PBE0@PBE predicts that a two-dimensional (2D) nanosheet of GeSnSe4 (+3.2% biaxial strain in its plane) has an E_vac − E_CBM of 5.34 eV.

r2SCAN predicts that a two-dimensional (2D) nanosheet of ZrSSe (remark: doubtful) has an E_vac − E_CBM of 5.21 eV.

HSE06@PBE gives a two-dimensional (2D) nanosheet of tungsten selenide WSe2 (+1% biaxial strain in its plane) an E_vac − E_CBM of 3.37 eV.

HSE03 gives a two-dimensional (2D) nanosheet of tin selenide SnSe2 (on the lattice of SnS2) an E_vac − E_CBM of 4.96 eV.

PBE gives a two-dimensional (2D) nanosheet of BiCdS2Cl an E_vac − E_CBM of 4.59 eV.

PBE+D3(BJ) predicts that a sheet of Ge2CO2 (-1.5% biaxial strain in its plane) has an E_vac − E_CBM of 5.73 eV.

LDA predicts that a sheet of Ga6Te3Se2S (+2% biaxial strain in its plane) (remark: doubtful) has an E_vac − E_CBM of 4.53 eV.

HSE03 gives a two-dimensional (2D) nanosheet of Ga2SeS (remark: doubtful) an E_vac − E_CBM of 3.61 eV.

HSE03 gives a two-dimensional (2D) nanosheet of BiAsSe2Te (-1% biaxial strain in its plane) (remark: doubtful) an E_vac − E_CBM of 4.74 eV.

r2SCAN predicts that a sheet of Tl2O has an E_vac − E_CBM of 3.75 eV.

HSE06+D3(BJ) gives a two-dimensional (2D) nanosheet of GeAsSe an E_vac − E_CBM of 3.43 eV.

PBE predicts that a two-dimensional (2D) nanosheet of PtHfSSe3 (+1% biaxial strain in its plane) (remark: doubtful) has an E_vac − E_CBM of 4.77 eV.

HSE06@PBE gives a two-dimensional (2D) nanosheet of lead oxide PbO an E_vac − E_CBM of 1.81 eV.

PBE predicts that a two-dimensional (2D) nanosheet of chromium bromide CrBr3 (+1.5% biaxial strain in its plane) has an E_vac − E_CBM of 4.85 eV.

rev-vdW-DF2 gives a two-dimensional (2D) nanosheet of tin scandium selenide SnSc2Se4 (remark: doubtful) an E_vac − E_CBM of 5.11 eV.

PBE predicts that a two-dimensional (2D) nanosheet of Al4Te2SeS (remark: doubtful) has an E_vac − E_CBM of 3.80 eV.

r2SCAN gives a two-dimensional (2D) nanosheet of MoSSe (+1.5% biaxial strain in its plane) an E_vac − E_CBM of 4.43 eV.

LAK predicts that a two-dimensional (2D) nanosheet of NbHgSeS2 has an E_vac − E_CBM of 4.50 eV.

PBE predicts that a two-dimensional (2D) nanosheet of cadmium selenide CdSe (remark: doubtful) has an E_vac − E_CBM of 4.80 eV.

PBE+D3(BJ) gives a two-dimensional (2D) nanosheet of cadmium iodide CdI2 an E_vac − E_CBM of 3.86 eV.

PBEsol gives a two-dimensional (2D) nanosheet of cadmium lead oxide CdPb3O4 (remark: doubtful) an E_vac − E_CBM of 2.43 eV.

PBE+D3(BJ) predicts that a sheet of GaTe has an E_vac − E_CBM of 3.39 eV.

LDA gives a sheet of ZrPtS4 (+2% uniaxial strain in its plane, at right angles to a shortest lattice vector, other dimensions held) an E_vac − E_CBM of 5.49 eV.

LDA gives a two-dimensional (2D) nanosheet of gallium iodide GaI3 an E_vac − E_CBM of 4.85 eV.